First-principles data

Compound, Functional, Remark, Thermodynamic energy threshold E_thr at 0 K [eV]
the gas-phase dissociative electron attachment e⁻ + Si(CF3)Cl2 → SiCl2⁻ + CF3, PBE0-D3(BJ)//ωB97X-D3(BJ), not checked against measurements, 0.44
reaction SiH(OH)(g) + e⁻ → Si(OH)⁺(g) + H⁻(g) + e⁻, r2SCAN-D4//ωB97X-D3(BJ), not checked against measurements, 9.14